DFT results

Q: What does DFT (r2SCAN) give for Ca₅Mo₂N₇ (P1̄)?
A: The electron density of states mass is 3.0 m_e, the effective density of conduction states at 300 K is 1.3e+20 per cm³, the distance to the next conduction band is 0.07 eV, the hole mass is 5.0 m_e, the hole density of states mass is 6.4 m_e and the effective density of valence states at 300 K is 4e+20 per cm³.

Task: estimate the r2SCAN+U+rVV10 result for ZnMnBr₄ (R3̄m).
Answer: electron density of states mass 3.2 m_e, effective density of conduction states at 300 K 1.4e+20 per cm³, distance to the next conduction band of its spin 0.00 eV, hole mass 2.4 m_e, hole density of states mass 4.0 m_e and effective density of valence states at 300 K 2e+20 per cm³

Task: estimate the r2SCAN+rVV10 result for LiCaPuCl₆ (P3̄1c).
Answer: electron density of states mass 18 m_e, effective density of conduction states at 300 K 2e+21 per cm³, distance to the next conduction band of its spin 0.00 eV, distance to the conduction bottom of the other spin 1.62 eV, hole density of states mass 27 m_e and effective density of valence states at 300 K 3.4e+21 per cm³

Task: estimate the DFT (r2SCAN) result for Ca₅Ge₂N₆ (C2/c).
Answer: electron density of states mass 0.33 m_e, effective density of conduction states at 300 K 4.7e+18 per cm³, distance to the next conduction band 0.91 eV, hole mass 1.8 m_e, hole density of states mass 3.0 m_e and effective density of valence states at 300 K 1.3e+20 per cm³

Q: What does r2SCAN+U give for ThV₂O₆ (C2/m)?
A: The electron density of states mass is 6.2 m_e, the effective density of conduction states at 300 K is 3.8e+20 per cm³, the distance to the next conduction band of its spin is 0.05 eV, the distance to the conduction bottom of the other spin is 0.75 eV, the hole mass is 2.5 m_e and the hole density of states mass is 1.4 m_e.

Q: What does DFT (r2SCAN) give for Cs₄BaP₆O₁₈ (P31c)?
A: The electron density of states mass is 0.51 m_e, the effective density of conduction states at 300 K is 9e+18 per cm³, the distance to the next conduction band is 1.16 eV, the hole mass is 30 m_e, the hole density of states mass is 16 m_e and the effective density of valence states at 300 K is 1.6e+21 per cm³.

Q: What does r2SCAN+U give for Li₂Ni₃SbO₈ (R3̄)?
A: The electron density of states mass is 8.9 m_e, the effective density of conduction states at 300 K is 6.7e+20 per cm³, the distance to the next conduction band of its spin is 0.00 eV, the distance to the conduction bottom of the other spin is 1.44 eV, the hole mass is 2.1 m_e and the hole density of states mass is 1.6 m_e.

Q: What does r2SCAN+rVV10 give for C₇H₈N₂O₃S (P1̄)?
A: The electron density of states mass is 9.3 m_e, the effective density of conduction states at 300 K is 7.1e+20 per cm³, the distance to the next conduction band is 0.01 eV, the hole mass is 10 m_e, the hole density of states mass is 7.9 m_e and the effective density of valence states at 300 K is 5.5e+20 per cm³.

Q: What does DFT (r2SCAN) give for eakerite (Ca₂Al₂SnSi₆O₁₈(OH)₂·2H₂O)?
A: The electron density of states mass is 0.55 m_e, the effective density of conduction states at 300 K is 1e+19 per cm³, the distance to the next conduction band is 0.37 eV, the hole mass is 4.4 m_e, the hole density of states mass is 6.1 m_e and the effective density of valence states at 300 K is 3.8e+20 per cm³.

Q: What does r2SCAN+rVV10 give for CsRb₂YCl₆ (P2₁/c)?
A: The electron density of states mass is 3.0 m_e, the effective density of conduction states at 300 K is 1.3e+20 per cm³, the distance to the next conduction band is 0.00 eV, the hole mass is 9.6 m_e, the hole density of states mass is 15 m_e and the effective density of valence states at 300 K is 1.4e+21 per cm³.

Task: estimate the r2SCAN+U result for Ba₄CoRe₂O₁₂ (R3̄m).
Answer: electron density of states mass 1.9 m_e, effective density of conduction states at 300 K 6.4e+19 per cm³, distance to the next conduction band of its spin 0.09 eV, distance to the conduction bottom of the other spin 0.08 eV, hole mass 3.7 m_e and hole density of states mass 6.2 m_e

Q: What does r2SCAN+rVV10 give for Cs₂Li₂HfPo₄ (C222)?
A: The electron density of states mass is 1.1 m_e, the effective density of conduction states at 300 K is 2.8e+19 per cm³, the distance to the next conduction band is 0.21 eV, the hole mass is 0.64 m_e, the hole density of states mass is 0.63 m_e and the effective density of valence states at 300 K is 1.2e+19 per cm³.